Simulation summary

calcium zirconate (P4mm); MACE-MPA-0 (machine-learned potential) (remark: doubtful: it relaxed to a cell whose proportions differ from the given one's by over 8%); C11: 163.0 GPa; C12: 46.29 GPa; C13: 60.03 GPa; C33: 55.05 GPa; C44: -224.6 GPa
Sr2RuTiO6 (I4/m); MACE-MPA-0 (machine-learned potential); C11: 236.1 GPa; C12: 107.2 GPa; C13: 117.5 GPa; C33: 257.5 GPa; C44: -39.61 GPa
AgPd2Sn (R3m); SevenNet-l3i5 (machine-learned potential); C11: 173.8 GPa; C12: 128.2 GPa; C13: 93.31 GPa; C33: 136.4 GPa; C44: 8.86 GPa
Pt6FeNi7 (P4/mmm); PET-OMat-S (machine-learned potential); C11: 164.9 GPa; C12: 241.4 GPa; C13: 184.8 GPa; C33: 296.2 GPa; C44: 109.5 GPa
ThGa12 (Fm-3m); PET-OMat-S (machine-learned potential); C11: 43.23 GPa; C12: 52.67 GPa; C44: 23.44 GPa
Ni2Co3Al3 (P4mm); MACE-MPA-0 (machine-learned potential); C11: 158.5 GPa; C12: 170.5 GPa; C13: 146.5 GPa; C33: 209.3 GPa; C44: 113.0 GPa
Cd6GaBi (R-3m); PET-OMat-S (machine-learned potential); C11: 49.10 GPa; C12: 39.01 GPa; C13: 27.22 GPa; C33: 33.20 GPa; C44: 1.23 GPa
Ru7Ni (P4/mmm); PET-OMat-S (machine-learned potential); C11: 447.9 GPa; C12: 93.64 GPa; C13: 227.5 GPa; C33: 380.2 GPa; C44: 134.1 GPa
β-titanium; r2SCAN+D3(BJ) (remark: doubtful: the cell is unstable against strain in DFT); C11: 90.96 GPa; C12: 127.0 GPa; C44: 43.03 GPa
O3-nickel dioxide; PBE+D3(BJ); C11: 302.6 GPa; C12: 68.35 GPa; C13: 8.86 GPa; C33: 33.71 GPa; C44: -4.12 GPa
ZnAlC (F-43m); PBE+D3 (remark: doubtful: the cell is unstable against strain in DFT); C11: 139.1 GPa; C12: 97.98 GPa; C44: -158.3 GPa
Cd2Bi (P6_3/mmc); PET-OMAD-S (machine-learned potential); C11: 51.66 GPa; C12: 70.63 GPa; C13: 36.50 GPa; C33: 101.0 GPa; C44: -8.84 GPa
Ti4Ta2CN (P-3m1); PET-OMat-S (machine-learned potential); C11: 147.7 GPa; C12: 283.0 GPa; C13: 88.90 GPa; C33: 275.6 GPa; C44: 12.73 GPa
lanthanum scandate (P3m1); PBE (remark: doubtful: the cell is unstable against strain in DFT); C11: 181.8 GPa; C12: 135.1 GPa; C13: 63.68 GPa; C33: 110.4 GPa; C44: 54.17 GPa
Ru2CoNiGe4 (R-3m); SevenNet-0 (machine-learned potential) (remark: doubtful: it relaxed to a cell whose proportions differ from the given one's by over 8%); C11: 217.1 GPa; C12: 180.1 GPa; C13: 149.5 GPa; C33: 154.1 GPa; C44: -18.27 GPa
Ag2AuSn (F-43m); PET-MAD-S 1.6 (machine-learned potential); C11: 68.01 GPa; C12: 88.95 GPa; C44: 27.19 GPa